Computed values

Task: estimate the r2SCAN result for tetragonal ScSbO4 [I4_1md, no. 109].
Answer: ΔH_f -2.53 eV atom⁻¹